## Sm2SnS5 (Pbam), 119Sn Mössbauer spectrum
DFT (r2SCAN) results
isomer shift at Sn nuclei (CaSnO3 or SnO2 standard): 1.22 mm/s
nuclear quadrupole splitting of Sn: -0.26 mm/s
EFG V_zz (Sn): 2.94 ×10²¹ V/m²
quadrupole asymmetry parameter for tin: 0.69

## Pd8SnTe2 (C2/m), 119Sn Mössbauer spectrum
DFT (r2SCAN) results
isomer shift at Sn nuclei (CaSnO3 or SnO2 standard): 1.56 mm/s
nuclear quadrupole splitting of Sn: 0.52 mm/s
EFG V_zz (Sn): -6.02 ×10²¹ V/m²
quadrupole asymmetry parameter for tin: 0.45

## BaScSn (P4/nmm), 119Sn Mössbauer spectrum
DFT (r2SCAN) results
isomer shift at Sn nuclei (CaSnO3 or SnO2 standard): 1.78 mm/s
nuclear quadrupole splitting of Sn: -0.38 mm/s
EFG V_zz (Sn): 4.55 ×10²¹ V/m²
quadrupole asymmetry parameter for tin: 0.00

## BaLaPd4Sn2 (P-6m2), 119Sn Mössbauer spectrum
DFT (r2SCAN) results
isomer shift at Sn nuclei (CaSnO3 or SnO2 standard): 1.63 mm/s
nuclear quadrupole splitting of Sn: -0.94 mm/s
EFG V_zz (Sn): 11.4 ×10²¹ V/m²
quadrupole asymmetry parameter for tin: 0.00

## Pd4GaSn (Pnma), 119Sn Mössbauer spectrum
DFT (r2SCAN) results
isomer shift at Sn nuclei (CaSnO3 or SnO2 standard): 1.64 mm/s
nuclear quadrupole splitting of Sn: -1.15 mm/s
EFG V_zz (Sn): 13.6 ×10²¹ V/m²
quadrupole asymmetry parameter for tin: 0.33

## SrPdSn2 (Cmcm), 119Sn Mössbauer spectrum
DFT (r2SCAN) results
isomer shift at Sn nuclei (CaSnO3 or SnO2 standard): 2.12 mm/s
nuclear quadrupole splitting of Sn: -0.97 mm/s
EFG V_zz (Sn): 11.4 ×10²¹ V/m²
quadrupole asymmetry parameter for tin: 0.37

## thoreaulite (SnTa2O6), 119Sn Mössbauer spectrum
DFT (r2SCAN) results
isomer shift at Sn nuclei (CaSnO3 or SnO2 standard): 3.43 mm/s
nuclear quadrupole splitting of Sn: 1.73 mm/s
EFG V_zz (Sn): -20.6 ×10²¹ V/m²
quadrupole asymmetry parameter for tin: 0.25

## MnSnGeO6 (P42nm), 119Sn Mössbauer spectrum
DFT (r2SCAN) results
isomer shift at Sn nuclei (CaSnO3 or SnO2 standard): 0.07 mm/s
nuclear quadrupole splitting of Sn: 0.47 mm/s
EFG V_zz (Sn): -4.94 ×10²¹ V/m²
quadrupole asymmetry parameter for tin: 0.95